{"formula": "(101) surface of α-cristobalite SiO₂ with a single-silanol density of 4.9 nm⁻²", "case": "C atom (in C12H29HfN3; bonded to 3 H and C; one of 6 alike) of the adsorbed product of the step O-Hf(NEt2)3* + H → O-Hf(NEt2)2(NEtCHMe)* + H2 (earlier: Hf(NEt2)4 binds at O-H and loses NEt2 as HNEt2), 0.61 nm⁻² coverage", "xc": "HSE06 ΔSCF on r²SCAN+rVV10 geometries", "remark": "not checked against measurements; the product may have lower forms", "core-level C 1s binding-energy shift (relative to C bonded to 3 H and C in gaseous Hf(NEt2)4) [eV]": -0.08}
{"formula": "alpha-Al₂O₃", "case": "Hf replacing Al paired with C replacing O, charge -1, atom: C with 3 Al at 1.85 to 1.94 Å and 1 Hf at 1.97 Å, part of the defect", "xc": "PBEsol ΔSCF on r²SCAN geometries", "remark": "such values missed their lab check; less sure, as charge may have moved towards the hole", "C 1s BE shift referenced to the carbon-on-aluminum defect with charge +1 [eV]": -12.11}
{"formula": "4H-SiC with SiO₂ films on its polar faces", "case": "C atom (bonded to 2 H at 1.08 to 1.09 Å and 2 Si at 1.95 to 1.98 Å; bonded to the added H; 0.7 Å into the amorphous SiO2 from the interface at the Si face (0001) of 4H-SiC) at interstitial H (charge 0; spin moment 1 μB; 1.2 Å into the amorphous SiO2 from the interface at the Si face (0001) of 4H-SiC) in a stack", "xc": "PBEsol ΔSCF on HSE06 geometries", "remark": "atoms' shifts narrowly missed their lab check; one small model of the interface; the mean of any spin-split line; includes this model's interface dipole", "C 1s binding energy minus its average over interior sites of the 4H-SiC without the defect [eV]": 0.15}
{"formula": "pristine (1̄11) facet of m-HfO₂", "case": "C atom (in C9H17N2Zr; bonded to 3 H and N; 1.7 Å above the adsorbate-free surface's top heavy atom; one of 3 alike) of the adsorbed product of the step ZrCp(NMe2)3 → Zr(C5H5)(NMe2)2* + NMe2*, 0.76 nm⁻² coverage", "xc": "HSE06 ΔSCF on r²SCAN+rVV10 geometries", "remark": "not checked against measurements; the product may have lower forms", "shift in C 1s binding energy from that of C bonded to 3 H and N in tris(dimethylamido)cyclopentadienylzirconium vapour [eV]": -0.07}